{"compound": "LaRb3Cl6", "space_group": "R-3, rhombohedral", "system": "Ba atom occupying a La lattice site, 1-in-4 replacement", "method": "DFT (PBEsol)", "substitution energy [eV]": 3.62}
{"compound": "wurtz-stannite HgCu2SiS4", "system": "Mn atom occupying a Si lattice site, 1-in-4 replacement", "method": "HSE06 hybrid DFT", "remark": "doubtful: the run may have ended in a false, metastable or unconverged electronic or spin state", "substitution energy [eV]": 1.48}
{"compound": "A15 Mo3Ge", "space_group": "Pm-3n", "system": "Zn substituting for Ge, 1 in 8", "method": "optB88-vdW", "remark": "doubtful: it includes the strain energy of another functional's geometry", "substitution energy [eV]": 0.25}
{"compound": "Al5Cu3NiCo", "space_group": "P4mm, tetragonal", "system": "Ga atom occupying an Al lattice site (site 5 of 5), 1-in-20 replacement", "method": "DFT (PBEsol)", "substitution energy [eV]": 0.48}